Crystal	Space group	Case	Method	Remark	Result
tetragonal PbTiO3	P4mm	+1.2% shear strain between [100] and [001]	PET-OMat-S (machine-learned potential)	doubtful: it relaxed to a cell whose proportions differ from the given one's by over 8%	strain-induced change in total energy 0.220 meV atom⁻¹; shear component of the stress tensor 0.416 GPa
wurtzite ZnO	-	-2% biaxial strain in the (10-10) plane	DFT (LDA)	-	strain-induced change in total energy 5.352 meV atom⁻¹; mean biaxial stress (tension positive) -3.655 GPa
B4 MgSe	-	+1.5% biaxial strain in the (11-20) plane, other dimensions held	PET-OMat-S (machine-learned potential)	-	strain-induced change in total energy 3.679 meV atom⁻¹; mean biaxial stress (tension positive) 1.419 GPa
Na2ThAs2	P-3m1, no. 164	+2.4% biaxial strain in the (11-20) plane, other dimensions held	r²SCAN+SOC	-	strain-induced change in total energy 9.448 meV atom⁻¹; mean biaxial stress (tension positive) 2.237 GPa
Lu2OSeF2	R-3m, no. 166	+2% biaxial strain in the (11-20) plane, other dimensions held	SevenNet-l3i5 (machine-learned potential)	-	strain-induced change in total energy 8.588 meV atom⁻¹; mean biaxial stress (tension positive) 4.383 GPa
SrMg2P2	P-3m1, no. 164	+1.6% uniaxial strain along [0001]	PET-MAD-S 1.6+D3(BJ) (machine-learned potential)	-	strain-induced change in total energy 1.740 meV atom⁻¹; uniaxial stress (+ tensile, − compressive) 1.495 GPa
InBiO4	P2/c, no. 13	+3% biaxial strain in the (001) plane	PET-OMAD-S (machine-learned potential)	-	strain-induced change in total energy 14.91 meV atom⁻¹; mean biaxial stress (tension positive) 5.704 GPa
CsRb3K2As2	P3m1	+2% uniaxial strain along [0001]	DFT-r2SCAN	-	strain-induced change in total energy 1.074 meV atom⁻¹; uniaxial stress (+ tensile, − compressive) 0.394 GPa